compound	space group	system	theory	remark	computed band gap [eV]
trigonal Ta2Mo3VC3	No. 156	-	HSE06	-	0.00
MnAgZnIn	P4mm	-1.5% uniaxial strain along [110]	HSE06	doubtful: it relaxed to a cell whose proportions differ from the given one's by over 8%	0.00